Computed values

Calculations on a (11-20)-oriented ZnV<sub>4</sub>C<sub>2</sub>S surface (P-6m2) (d<sub>slab</sub> = 4.5 Å) with N12 yield a workfunction of 4.24 eV.
Calculations on Ba2SrIn (P1) with HSE06 hybrid DFT yield a density of electronic states g(E) within roughly 0.4 eV on either side of the Fermi level of 0.973 states/eV per atom.
With HSE06 hybrid DFT, we obtain for the (110) surface plane of Sc<sub>4</sub>AuSe<sub>3</sub> (scandium gold selenide) (P2/c) (d<sub>slab</sub> = 9.8 Å) (remark: doubtful: it includes the strain energy of another functional's geometry) an E<sub>surf</sub> of 1.04 J/m^2.
With DFT-LDA, we obtain for a Fe<sub>Si</sub> center (site 4 of 4) in silicon dioxide (P1) (1-in-8 replacement) (remark: doubtful: it includes the strain energy of another functional's geometry) a substitutional energy of 6.70 eV.
With PET-OMat-S (machine-learned potential), we obtain for a (100)-oriented intermetallic MgLaSn surface (I4/mmm) (d<sub>slab</sub> = 4.5 Å) an E<sub>surf</sub> of 0.87 J/m^2.
Calculations on intermetallic IrSn (P-3m1) with optPBE-vdW yield a density of electronic states g(E) within roughly 0.4 eV on either side of the Fermi level of 0.432 states/eV per atom.
With MACE-MPA-0 (machine-learned potential), we obtain for intermetallic Sc<sub>2</sub>Co<sub>3</sub>Al (P6<sub>3</sub>/mmc) a second-order elastic constant C<sub>44</sub> of 17.28 GPa, a Poisson's ratio (Hill) of 0.367, a longitudinal sound velocity v<sub>l</sub> (polycrystalline) of 5.382 km/s, a transverse wave speed c<sub>T</sub> in a polycrystalline solid of 2.470 km/s and an elastic-constant Debye temperature T<sub>D</sub> of 342.1 K.
Calculations on a Te<sub>Se</sub> center (site 5 of 5) in Sn<sub>4</sub>Ge<sub>4</sub>SSe<sub>7</sub> (Pm) (1-in-14 replacement) with mBEEF (remark: doubtful: it includes the strain energy of another functional's geometry) yield a substitutional energy of 0.31 eV.
With DFT (PBEsol), we obtain for the (001) surface of AmI2 (P21/c) (11.4 Å film) a CBM depth below vacuum of 2.73 eV.
With MS0, we obtain for an Ir<sub>Sr</sub> center in scheelite-type strontium molybdate (I4<sub>1</sub>/a) (1-in-4 replacement) a total spin magnetic moment of the cell of 1 μB and a maximum atom-resolved spin moment of 0.748 μB.
With r2SCAN meta-GGA, we obtain for a H<sub>i</sub> (q = 0) center in Ti<sub>10</sub>CuSb<sub>5</sub> (titanium copper antimonide) (C2) (32 atoms/cell) a largest atomic shift in the host crystal of 0.130 angstrom.
Calculations on a (100)-oriented ordered Hg<sub>0.2</sub>Zn<sub>0.8</sub>Te surface (Imm2) (d<sub>slab</sub> = 8.7 Å) with HSE06 hybrid DFT yield a calculated minimum direct band gap of 2.279 eV.
With HSE06 hybrid DFT, we obtain for Zr3SnO8 (Immm) an electron band mass of 0.64 m_e.
Calculations on a (110)-oriented intermetallic Sc<sub>3</sub>Ru<sub>2</sub>Ni surface (P4/mmm) (d<sub>slab</sub> = 4.5 Å) with r2SCAN meta-GGA yield a workfunction of 3.95 eV.
Calculations on a nanosheet of MnGeSe<sub>4</sub> (P2/m) (2 monolayers) with HSE06 hybrid DFT yield a calculated electronic band gap of 0.00 eV.
Calculations on a Va<sub>Zn</sub> (q = 0) center in intermetallic CaAgZn<sub>4</sub> (F-43m) (24 atoms/cell) with HSE12s+SOC (remark: doubtful) yield a density of electronic states g(E) within roughly 0.4 eV on either side of the Fermi level of 0.298 states/eV per atom.